First-principles data

We ran r²SCAN ΔSCF on HSE06 geometries on a Si atom (bonded to 1 N at 1.63 Å and 3 O at 1.64 to 1.67 Å; 1.6 Å from the defect's centre; 2.2 Å into the amorphous SiO2 from the interface) at an N dangling bond (backed by two Si) (charge -1; 1.8 Å into the amorphous SiO2 from the interface) in a stack of nitrogen-containing SiO2 on the (001) surface of silicon (remark: atoms' shifts narrowly missed their lab check; one small model of the interface; the frozen core made Si's shifts 12% too large in test molecules) and found that its Si 2p core-level shift relative to the same atom in the defect-free structure is -1.69 eV.